DFT results

a-InGaZnO4 (cooling rate 3 K/ps), Zn atom (neighbours O at 1.95, 1.99, 2.03 and 2.04 Å; nearest metal Zn at 2.95 Å; 2.43 Å from the defect) at interstitial H (charge +1; as a hydroxyl; nearest metals Ga at 2.3 Å, Zn at 2.4 Å, Zn at 2.5 Å, Ga at 2.6 Å and Zn at 3.2 Å) / DFT (r2SCAN) (remark: not checked against measurements; a learned potential made the glass; without the cell's charged background, about 0.2 eV higher per unit of positive charge; with the core hole its sign may differ) / initial-state chemical shift of the Zn 1s binding energy from its mean in the defect-free film: 0.41 eV / initial-state Zn 1s core-level binding energy shift relative to the same atom in the defect-free structure: 0.32 eV
YCu2Si2 (space group I4/mmm) / LAK (remark: not checked against measurements) / Sharvin conductance per unit area through the (001) plane: 0.463 ×10¹⁵ S/m² / Sharvin conductance per unit area through the (100) plane: 0.451 ×10¹⁵ S/m² / Sharvin conductance per unit area through the (110) plane: 0.425 ×10¹⁵ S/m² / Sharvin conductance per unit area through the (101) plane: 0.457 ×10¹⁵ S/m² / Sharvin conductance per unit area through the (111) plane: 0.432 ×10¹⁵ S/m² / orientation-averaged ballistic conductance per unit area: 0.456 ×10¹⁵ S/m²